{"formula": "Ni7Sn", "sg": "#187", "case": "biaxially strained by -2.4% in the (0001) plane", "xc": "SevenNet-0 (machine-learned potential)", "mean atomic volume [A^3/atom]": 11.4}
{"formula": "GeSe2 (germanium diselenide)", "sg": "#122", "case": "under 8 GPa", "xc": "PBEsol", "mean atomic volume [A^3/atom]": 21.4}
{"formula": "KAuCdSe2", "sg": "#13", "xc": "PET-MAD-S 1.6 (machine-learned potential)", "mean atomic volume [A^3/atom]": 28.8}
{"formula": "V3FeN", "sg": "#63", "xc": "PBEsol", "mean atomic volume [A^3/atom]": 10.7}
{"formula": "Au4In", "sg": "#87", "xc": "r2SCAN+SOC", "mean atomic volume [A^3/atom]": 18.0}
{"formula": "YGe3", "sg": "#63", "xc": "SevenNet-l3i5 (machine-learned potential)", "mean atomic volume [A^3/atom]": 21.0}
{"formula": "Y3TiSn2N2", "sg": "P3m1", "xc": "PBEsol", "mean atomic volume [A^3/atom]": 18.5}
{"formula": "Sr2Ni2As2N", "sg": "C2/m", "xc": "r2SCAN", "mean atomic volume [A^3/atom]": 18.9}
{"formula": "CuBeSe2", "sg": "#122", "case": "-1% uniaxial deformation along [110]", "xc": "PBEsol", "mean atomic volume [A^3/atom]": 18.3}
{"formula": "InAlO3", "sg": "R3c", "xc": "r2SCAN", "mean atomic volume [A^3/atom]": 10.2}
{"formula": "Sr2NaO2I", "sg": "#166", "xc": "r2SCAN", "mean atomic volume [A^3/atom]": 25.6}
{"formula": "TaVSi6C8", "sg": "#6", "case": "-3% uniaxial deformation along [100]", "xc": "MACE-MPA-0 (machine-learned potential)", "mean atomic volume [A^3/atom]": 10.9}
{"formula": "Li7TaO6", "sg": "R3", "case": "+0.5% biaxial strain in the (10-10) plane", "xc": "r2SCAN", "mean atomic volume [A^3/atom]": 9.2}
{"formula": "CdIn8", "sg": "I4/mmm", "case": "at 2 GPa", "xc": "PET-OMat-S (machine-learned potential)", "mean atomic volume [A^3/atom]": 25.8}
{"formula": "Ba4PbO5", "sg": "#87", "xc": "MACE-MPA-0 (machine-learned potential)", "mean atomic volume [A^3/atom]": 21.2}
{"formula": "NbVO5", "sg": "#129", "case": "+2% uniaxial deformation along [001]", "xc": "r2SCAN", "mean atomic volume [A^3/atom]": 13.6}